Computed values

TASK run on extra O atom at an interstitial site near the amorphous Al2O3/amorphous In3GaZn2O8 interface, 2.8 Å into the amorphous In3GaZn2O8 from interface 1, bonded to 1 In + 1 O + 1 Zn at charge +2, bonded to 1 Al + 2 In + 1 Zn at charge -2 (remark: one site in one model; the glass itself may hold the carrier; not converged with the cell's size; its depth differs with its charge; the same calculation in HSE06 missed its lab check) finished: trap energy ET − EV for the 0/-2 transition, with respect to the a-In3GaZn2O8 valence band = 0.48 eV
HISS run on non-bridging O bonded to one Si near the a-SiO2/1L MoS2 interface, 2.4 Å into the amorphous SiO2 from interface 2 (remark: one site in one model; the same calculation in HSE06 missed its lab check) finished: ε(0/-1) − E_VBM (monolayer MoS2) = 0.77 eV
LAK on r2SCAN geometries run on amorphous gallium zinc oxide with an atomic Ga:Zn ratio of 5:1, Ga atom (bonded to 4 O at 1.82 to 1.87 Å) (the higher in coupling of 2 such), defect-free, quenched sample 7 (remark: such values missed their lab check; a learned potential made the glass) finished: nuclear quadrupole coupling constant C_Q of ⁷¹Ga = 18.3 MHz
RPBE on r2SCAN geometries run on interstitially incorporated Hf in amorphous Ru80P20, relaxed from the largest voids, mean over sites (remark: not checked against measurements; a learned potential made the glass; other atoms move most in some hops) finished: saddle-point energy of the lowest-barrier hop relative to bulk Hf = 0.97 eV
PBEsol ΔSCF on r2SCAN+rVV10 geometries run on O-covered Ir(111) (0.25 ML, fcc sites, 2×2), Sn atom (bonded to 4 Cl, and to Ir of the surface) of intact adsorbed SnCl4, coverage 0.98 per nm² (remark: its lab check passed, but had no case like this; its calibration, in a metal, may not carry over; at best metastable, as a reacted form is lower) finished: Sn 3d5/2 binding energy (referenced to the Fermi level, calibrated to one measured line) = 485.64 eV
r²SCAN run on zinc-blende InP, Na_{In}, net spin 0 μB at charge 0 and 1 μB at charge -1 (remark: the spin is unsure; one vibration describes it poorly; one charge would lose its carrier to a band; such values missed their lab check) finished: effective phonon energy ħΩ in charge state 0, along the 0/-1 configuration coordinate = 29 meV, effective phonon energy ħΩ in charge state -1, along the 0/-1 configuration coordinate = 22 meV
r²SCAN run on amorphous indium gallium oxide with an atomic In:Ga ratio of 1:2, O atom (bonded to 3 Ga; 3.45 Å from the defect) at an O vacancy (charge 0; the missing O was bonded to 3 Ga; nearest metals Ga at 1.5 Å, In at 2.2 Å, Ga at 2.8 Å, Ga at 2.9 Å and Ga at 3.4 Å) (remark: such values missed their lab check; a learned potential made the glass) finished: ¹⁷O quadrupolar coupling constant C_Q = 5.42 MHz, electric field gradient asymmetry parameter = 0.38
ωB97M-V/SMD//B3LYP-D4 with no outer waters run on [AuBr(H2O)] species in an aqueous medium, linear, singlet finished: Au–Br Wiberg bond index = 0.57, WBI for the Au–O_water bond = 0.24
PBEsol (partly with r2SCAN force constants) + T-matrix and Boltzmann transport run on wurtzite ZnO, Cr_{Zn}, charge +1, 3 unpaired electrons, no free-carrier scattering, 1e20 defects/cm³, averaged over directions (remark: the same calculation in r2SCAN missed its lab check on dopants that give free carriers; leaves out scattering by the defect's spin or reorientation; the force constants are rough; sensitive to a small gap between the defect's levels) finished: LTC at 300 K with the defect modelled solely by its mass difference ΔM = 45.8 W m-1 K-1
r2SCAN+rVV10 run on SrTiO3 (amorphous), reaction Sr-O + HF → Sr-F + H-O of one molecule with one Sr-O bond, at one 2.66 Å bond picked as typical, with the attacked Sr bonded to 6 O, and the leaving O to 1 Ti and 3 Sr at angles of 96°, 98° and 107° to the bond (remark: a learned potential made the glass; other bonds change too; the molecule falls apart with no barrier) finished: ZPVE contribution to the reaction energy ΔEr (w.r.t. the gas-phase reactant and guest-free glass) = 0.08 eV
RPBE//r2SCAN+rVV10 run on reconstructed α-cristobalite SiO2(101) with NH2, after replacing 3.7 NH2 per nm² by F, reaction NH2(surface) + HF(g) → F(surface) + NH3(g), 1.63 nm² cell (remark: not checked against measurements; the surface is metastable, as it has a lower form) finished: average reaction energy from zero to this coverage = -0.90 eV, mean ΔE_rxn from 2.5 nm⁻² up to this coverage = -0.83 eV
r²SCAN run on AlSc [#221], freestanding 3.1-nm-thick (110)-oriented thin film, 13 atomic layers finished: separation of atomic planes 1 and 2 from the top after relaxation = 2.405 angstrom, separation of atomic planes 2 and 3 from the top after relaxation = 2.439 angstrom, separation of atomic planes 3 and 4 from the top after relaxation = 2.367 angstrom
RPBE//rev-vdW-DF2 run on reaction Ru(Me-amd)2(CO)2* → Ru(Me-amd)(CO)2* + Me-amd* on Ru(0001) precovered with 1.3 Me-amd per nm², 1.59 nm² cell, Me-amd: N,N'-dimethylacetamidinate (remark: the search may have missed a lower arrangement of the layer; the clean surface was searched harder than the layer; it binds differently on the clean surface) finished: change in apparent activation energy relative to the clean surface, both measured from the gas phase = 1.08 eV
ωB97M-V//ωB97X-D3(BJ) run on the gas-phase dissociative ionization e⁻ + TeCl(OSiMe3) → Te(OSiMe3)⁺ + Cl + 2 e⁻ (remark: not checked against measurements) finished: reaction threshold energy from thermochemistry at 0 K = 10.62 eV
ωB97X-D3(BJ) run on an intermediate of the gas-phase oxidative addition NiCl2 + N2H4 → Ni(NH2)2Cl2, triplet, with both the old and the new bonds finished: entropy minus the summed entropies of the isolated reactants, all at 1 bar and 298 K = -140.4 J/(mol K), Hirshfeld group charge Q of the atoms originating from the first reactant = -0.42 e, spin density summed over the first reactant's atoms = 1.83
r²SCAN run on rhombohedral perovskite AlLaO3, (Sr_{La} + H_{i}) complex, charge 0 (remark: such values missed their lab check, which had only other elements) finished: Al 2p EB(defective) − EB(pristine) in the initial-state picture for an atom 2.6 Å from the defect centre = 0.24 eV, Al 2p EB(defective) − EB(pristine) in the initial-state picture for an atom 2.7 Å from the defect centre = 0.11 eV, La 3d EB(defective) − EB(pristine) in the initial-state picture for an atom 3.1 Å from the defect centre = -0.01 eV, La 3d EB(defective) − EB(pristine) in the initial-state picture for an atom 3.4 Å from the defect centre = 0.15 eV
RPBE//r2SCAN+rVV10 run on Co(0001) clean surface, reaction O2 → O* + O* (dissociative adsorption), 0.84 nm² cell (remark: not checked against measurements) finished: energy of adsorption before reaction, with negative values for bound states = -1.14 eV, energy change on going from the separated reactants to the product = -4.12 eV
RPBE on r2SCAN geometries run on clean MgO(100) after replacing O with 2 F at 2.8 nm⁻², recoil ejection of MgF from the surface, kick along the outward normal to the group MgF as a whole with ligands that it shared with its neighbours, which has 3 Mg-F and 1 F-Mg bonds to the surface and whose Mg is outermost, 1.41 nm² cell at 0 K (remark: not checked against measurements) finished: unrelaxed binding energy of MgF (cost of removal as a neutral unit, all atoms fixed) = 9.32 eV
PBEsol ΔSCF on HSE06 geometries run on o-Hf0.5Zr0.5O2(100) on a-Al2O3, Al atom (bonded to 5 O at 1.80 to 1.90 Å; 2.3 Å from the defect's centre; 0.8 Å into the amorphous Al2O3 from the interface) at an O vacancy (charge 0; at the interface) in a stack (remark: atoms' shifts narrowly missed their lab check; one small model of the interface; the alloy is an ordered stand-in; the frozen core made Al's shifts 12% off in test molecules) finished: ΔBE (Al 2p, same atom, with defect minus without) = -0.06 eV, ΔEB^initial(Al 2p) vs. the same atom without the defect = 0.10 eV, final-state (screening) contribution to the Al 2p binding energy shift relative to the same atom in the defect-free structure = -0.16 eV
r2SCAN+rVV10//rev-vdW-DF2 run on the reaction SiH2Cl2* → SiHCl2* + H* on Co/Si-terminated CoSi(100) precovered with 2.6 acac per nm², 1.56 nm² cell, acac: acetylacetonate (remark: the same calculation in rev-vdW-DF2 missed its lab check on clean surfaces' barriers; the slab's lower magnetic state isn't used; it binds differently on the clean surface; the clean surface's cell may differ in width) finished: change in apparent activation energy relative to the clean surface, both measured from the gas phase = 1.00 eV
PBEsol on rescaled r2SCAN geometries run on AlMo3 [#223], Ar bound to the Mo vacancy, Ar next to 6 Mo and 4 Al (remark: not checked against measurements) finished: binding energy of interstitial argon to the vacancy excluding ZPE (positive for attraction) = 6.54 eV, energy released when the vacancy captures an interstitial Ar atom (positive if exothermic, with r²SCAN zero-point correction) = 6.56 eV
r2SCAN on HSE06 geometries run on diamond-cubic Ge, Fe_{Ge}, at the measured lattice, charge -2, spin 2, about D2d symmetry, nucleus: Ge with 4 Ge at 2.44 to 2.45 Å, 6.18 Å from the atom with the most spin, mean of 8 alike finished: spin density integrated over the atom's Voronoi cell = 0.015 electrons
RPBE on rescaled r2SCAN geometries run on AlCu3 [#59], freestanding 0.84-nm-thick (100)-oriented thin film, with the a axis shorter than b, 4 atomic layers (remark: not checked against measurements) finished: formation energy per atom relative to the parent bulk crystal at 0 K = 0.208 eV/atom, excess energy per unit nominal surface area at 0 K = 1.11 J m-2
RPBE on r2SCAN geometries run on Ti5Si3 [P63/mcm], Nb on Ti's site, the lowest of the inequivalent sites (remark: not checked against measurements) finished: solution energy of Nb relative to bulk Nb and bulk Ti = 0.22 eV
r²SCAN run on 4H-SiC, Mg_{Si}, 4H polytype, charge +1, C3v symmetry, local vibrational mode: the highest of 3, mostly of atoms other than the defect's Mg, 2-fold degenerate, in a phonon gap finished: higher of the kinetic energy distribution (KED) fractions for the 2 carbon atoms 2.11 Å from the defect's magnesium = 0.27, mode KE fraction on one C (2.10 Å from defect Mg) = 0.26, mode KE fraction on one C at 2.11 Å from defect Mg (lower of 2 values) = 0.07, mode kinetic energy fraction on the defect Mg = 0.05, mode KE fraction on one C (2.15 Å from defect Mg) = 0.02
RPBE//r2SCAN+rVV10 run on AlN(0001) surface with hydrogen adatoms, reaction H2O(g) + H* → OH* + H2(g) (exchange with a surface group; the molecule's H atom bonds to the surface group's H atom, and the rest of the molecule stays on the surface) at a surface Al atom, H on three top atoms in four, 1.00 nm² cell (remark: not checked against measurements; a higher saddle may lie on the way; the saddle covers only a later part of the step; the saddle may be that of another motion) finished: Ea from the adsorbed state = 0.38 eV, ΔETS with reactants at infinite separation as reference = -1.10 eV
HSE06 + one-dimensional multiphonon theory run on alpha-Al2O3 [#167], Pt_{i}, net spin 1 μB at charge +1 and 0 μB at charge 0 (remark: one vibration describes it poorly; other routes probably dominate; such values missed their lab check badly, and real capture can be far faster) finished: direct multiphonon electron capture cross-section at 300 K, charge state +1 = 4.6e-24 cm², direct multiphonon electron capture cross-section at 150 K, charge state +1 = 6e-24 cm², direct multiphonon electron capture cross-section at 450 K, charge state +1 = 7.7e-24 cm², electron capture coefficient Cn at 300 K by direct multiphonon capture, initial charge state +1 = 8.6e-17 cm³/s, local Arrhenius activation energy of the electron-capture cross-section σn at about 300 K, trap charge +1 before capture = 0.01 eV
r2SCAN molecular dynamics run on InGaZnO4, recoiling O atom, layered, Ga/Zn-ordered structure, axes b < a < c, bonded to 3 In and 1 Zn, 182-atom cell at 0 K, kicked along [0.54 -0.85 1], 38° from pointing at a bonded neighbour, on a line that passes 0.7 Å from the O atom 4.7 Å ahead (remark: not checked against measurements) finished: total formation energy of the relaxed defects left by a recoil of 18.8 eV = 6.06 eV, total formation energy of the relaxed defects left by a recoil of 20.6 eV = 6.03 eV
r²SCAN run on NbN [#225], in hydrostatic tension (remark: in r2SCAN the structure is unstable, or nearly so, even before it's strained) finished: length of the most stretched Nb–N bond at 10% mean linear strain = 2.426 angstrom, length of the most stretched Nb–N bond at 12% mean linear strain = 2.470 angstrom, length of the most stretched Nb–N bond at 14% mean linear strain = 2.514 angstrom, length of the most stretched Nb–N bond at 16% mean linear strain = 2.558 angstrom, length of the most stretched Nb–N bond at 18% mean linear strain = 2.603 angstrom, length of the most stretched Nb–N bond at 20% mean linear strain = 2.647 angstrom
r2SCAN on r2SCAN+rVV10 geometries run on La2O3(0001) (hexagonal, hydroxylated, 10.0 OH/nm²), Hf atom (in C9H24HfN3; bonded to 3 N, and to 2 O of the surface) of the adsorbed product of the step O-H* + Hf(NEtMe)4 → O-Hf(NEtMe)3* + HNEtMe, coverage 0.83 per nm² (remark: one of several forms of this termination; the surface is metastable, as it has a lower form; the product may have lower forms) finished: atoms-in-molecules (AIM) charge on Hf in the ground state = 2.44 e
HSE run on defect complex of an oxygen vacancy and an added chlorine atom near the a-Al2O3/a-SiO2 heterointerface, 1.2 Å into the amorphous Al2O3 from interface 1 (remark: one site in one model; a nearby site is lower; a lower state of another sort isn't counted; includes a wider rearrangement of the stack; a lower structure may be missing; not checked against measurements) finished: passivation energy with respect to molecular Cl2 for EF at midgap of amorphous Al2O3 (exothermic < 0) = -1.71 eV, defect passivation energy using HCl precursor, 1/2 H2 released, mid-gap Fermi level of amorphous Al2O3 (negative = energy released) = -0.73 eV
r2SCAN on HSE06 geometries run on wurtzite GaN, (P_{N} + N_{i}) complex, charge 0, spin 1/2, about Cs symmetry, nucleus: Ga with 4 N at 1.91 to 1.96 Å, 4.7 Å from the atom with the most spin, mean of 2 alike (remark: the isotropic part lacks core polarization; in a test radical the isotropic part was over 25% off the all-electron value) finished: ⁶⁹Ga isotropic hyperfine coupling = 28.6 MHz, anisotropic part (A∥ − a_iso)/2 of the ⁶⁹Ga hyperfine interaction = 2.42 MHz